Computed values

We ran r2SCAN on r2SCAN+rVV10 geometries on a C atom (in C6H16NSi; bonded to H, N and 2 C; one of 2 alike) of reacted SiH3(NiPr2) (split into C6H16NSi (on Hf and O) and H (on Hf)) on clean monoclinic HfO2(001) surface (coverage 0.95 per nm²) (remark: the surface is metastable, as it has a lower form; other products may be lower) and found that its ground-state partial charge on C from Bader analysis is 0.45 e, its final-state Bader charge of C, including the core-hole charge is -0.72 e, its Bader electron gain ΔN of the adsorbate in response to core ionization (overestimates the transferred charge) is 0.10 and its spread of the C 1s initial-state shifts across like atoms (highest minus lowest) is 0.06 eV.
When a C atom (in a molecule with no bond to the surface; bonded to H, O and C) of intact adsorbed benzaldehyde on H/Ru(0001) (1 ML, fcc hollow) (coverage 0.99 per nm²) is calculated with r2SCAN on r2SCAN+rVV10 geometries (remark: a charge-transfer final state, so the main line may lie higher), the final-state Bader charge of C, including the core-hole charge is -0.19 e and the Bader electron gain ΔN of the adsorbate in response to core ionization (overestimates the transferred charge) is 0.86.
We ran r2SCAN on r2SCAN+rVV10 geometries on a C atom (bonded to N and 3 C; one of 2 alike) of intact adsorbed Mo(NtBu)2(NMe2)2 on amorphous SiO2 with a surface fluorine density of 4.1 nm⁻² (coverage 0.69 per nm²) (remark: one small patch, and a learned potential made the glass; the surface is metastable, as it has a lower form) and found that its ground-state partial charge on C from Bader analysis is 0.45 e, its final-state Bader charge of C, including the core-hole charge is -0.67 e, its Bader electron gain ΔN of the adsorbate in response to core ionization (overestimates the transferred charge) is 0.05 and its spread of the C 1s initial-state shifts across like atoms (highest minus lowest) is 0.13 eV.
We ran r2SCAN on r2SCAN+rVV10 geometries on a C atom (in C3H9Si; bonded to 3 H and Si; one of 3 alike) of the adsorbed product of the step SiMe3(NHSiMe3) → SiMe3* + NHSiMe3* on clean TiN(100) (coverage 0.86 per nm²) (remark: the program warned about the relaxation's electronic state; the product may have lower forms; the hole is probably overscreened in this small cell) and found that its final-state Bader charge of C, including the core-hole charge is -1.46 e and its Bader electron gain ΔN of the adsorbate in response to core ionization (overestimates the transferred charge) is 0.51.
We ran r2SCAN on r2SCAN+rVV10 geometries on a C atom (bonded to 3 H and Si; one of 3 alike) of intact adsorbed SiMe3(NMe2) on bare (110)-oriented tantalum surface (coverage 0.81 per nm²) (remark: the hole is probably overscreened in this small cell; a charge-transfer final state, so the main line may lie higher) and found that its final-state Bader charge of C, including the core-hole charge is -1.41 e and its Bader electron gain ΔN of the adsorbate in response to core ionization (overestimates the transferred charge) is 0.54.
When a C atom (in CH2; bonded to 2 H, and to 2 Ge of the surface) of reacted CH2 (inserted into a surface Ge-Ge bond) on clean Ge(100)-p(2×2) surface with asymmetric dimers (coverage 0.78 per nm²) is calculated with r2SCAN on r2SCAN+rVV10 geometries (remark: other products may be lower), the ground-state partial charge on C from Bader analysis is -0.77 e, the final-state Bader charge of C, including the core-hole charge is -1.30 e and the Bader electron gain ΔN of the adsorbate in response to core ionization (overestimates the transferred charge) is 0.78.
We ran r2SCAN on r2SCAN+rVV10 geometries on a C atom (in a molecule with no bond to the surface; bonded to H, O and C) of intact adsorbed benzaldehyde on hydroxylated α-Al2O3(0001), with 15.3 bridging OH per nm² (coverage 0.73 per nm²) and found that its ground-state partial charge on C from Bader analysis is 1.00 e.
When a C atom (bonded to 3 H and Al; C-Al 1.98 Å) of intact adsorbed AlMe2Cl on β-Si3N4(10-10) surface with 4.5 NH2 and 4.5 NH groups per nm² (coverage 0.76 per nm²) is calculated with r2SCAN on r2SCAN+rVV10 geometries, the ground-state partial charge on C from Bader analysis is -0.60 e, the final-state Bader charge of C, including the core-hole charge is -1.36 e and the Bader electron gain ΔN of the adsorbate in response to core ionization (overestimates the transferred charge) is 0.09.